Computed values

We ran transition-state theory on HSE06-D3(BJ)//r2SCAN+rVV10 on MoCl5 adsorbed on a full inhibitor layer of (3-aminopropyl)triethoxysilane (bound by APTES + H* → SiC7H18NO2* + C2H6O; 1.4 per nm²), less one molecule per cell, on amorphous SiO2 with 4.1×10¹⁴ OH/cm² (1.45 nm² cell) (remark: not checked against measurements; one patch of a glass that a learned potential made; the slab has a lower form; with estimated vibrations) and found that its Arrhenius E_des for intact molecular desorption at 400 °C is 1.51 eV, its log10[k_des,mol (s⁻¹)] at 250 °C is 3.4, its log10[k_des,mol (s⁻¹)] at 400 °C is 6.7 and its log10[k_des,mol (s⁻¹)] at 550 °C is 8.7.
When MoCl5 adsorbed on a full inhibitor layer of ethanethiol (bound by EtSH → C2H5S* + ½ H2; 6.1 per nm²) on bare tungsten(110) (1.48 nm² cell) is calculated with transition-state theory on r2SCAN+rVV10 (remark: not checked against measurements; each molecule is taken to wait as the bound ion; the adsorbed precursor is ionized, so this holds only at about one per cell; with estimated vibrations), the Arrhenius E_des for intact molecular desorption at 400 °C is 1.86 eV, the log10 of the attempt frequency for molecular desorption in s⁻¹ at 400 °C is 16.8, the log10[k_des,mol (s⁻¹)] at 250 °C is -1.1, the log10[k_des,mol (s⁻¹)] at 400 °C is 2.9 and the log10[k_des,mol (s⁻¹)] at 550 °C is 5.4.
When bis(ethylcyclopentadienyl)ruthenium adsorbed on a full inhibitor layer of aniline (bound by aniline → C6H6N* + ½ H2; 1.9 per nm²) on bare ruthenium(0001) (1.57 nm² cell) is calculated with transition-state theory on r2SCAN+rVV10 (remark: not checked against measurements; with estimated vibrations), the Arrhenius E_des for intact molecular desorption at 250 °C is 0.92 eV, the log10 of the attempt frequency for molecular desorption in s⁻¹ at 250 °C is 18.2, the log10[k_des,mol (s⁻¹)] at 150 °C is 7.2, the log10[k_des,mol (s⁻¹)] at 250 °C is 9.3 and the log10[k_des,mol (s⁻¹)] at 350 °C is 10.8.
When tetrakis(dimethylamido)hafnium adsorbed on a full inhibitor layer of (dimethylamino)trimethylsilane (bound by SiMe3(NMe2) + H* → SiC3H9* + C2H7N; 2.7 per nm²) on amorphous Al2O3 with 7.2×10¹⁴ OH/cm² (1.11 nm² cell) is calculated with transition-state theory on optB88-vdW//r2SCAN+rVV10 (remark: not checked against measurements; one patch of a glass that a learned potential made; the slab has a lower form; with estimated vibrations), the Arrhenius E_des for intact molecular desorption at 250 °C is 0.95 eV, the log10[k_des,mol (s⁻¹)] at 150 °C is 7.8, the log10[k_des,mol (s⁻¹)] at 250 °C is 10.0 and the log10[k_des,mol (s⁻¹)] at 350 °C is 11.4.
When (2,4-dimethylpentadienyl)(ethylcyclopentadienyl)ruthenium adsorbed on a full inhibitor layer of acetylacetone (enol) (bound by Hacac + NH2* → C5H7O2* + NH3; 3.4 per nm²) on NH2/NH-terminated amorphous Si3N4 (4.3 NH2/nm², 4.3 NH/nm²) (1.16 nm² cell) is calculated with transition-state theory on r2SCAN+rVV10 (remark: not checked against measurements; one patch of a glass that a learned potential made; the slab has a lower form; with estimated vibrations), the Arrhenius E_des for intact molecular desorption at 250 °C is 0.63 eV, the log10 of the attempt frequency for molecular desorption in s⁻¹ at 250 °C is 18.9, the log10[k_des,mol (s⁻¹)] at 150 °C is 11.3 and the log10[k_des,mol (s⁻¹)] at 250 °C is 12.8.
We ran transition-state theory on rev-vdW-DF2//r2SCAN+rVV10 on MoOCl4 adsorbed on a full inhibitor layer of 3-hexyne (bound by hexyne → C6H9* + ½ H2; 3.3 per nm²), less one molecule per cell, on bare molybdenum(110) (1.54 nm² cell) (remark: not checked against measurements; with estimated vibrations) and found that its Arrhenius E_des for intact molecular desorption at 400 °C is 4.14 eV, its log10[k_des,mol (s⁻¹)] at 250 °C is -22.4, its log10[k_des,mol (s⁻¹)] at 400 °C is -13.5 and its log10[k_des,mol (s⁻¹)] at 550 °C is -7.8.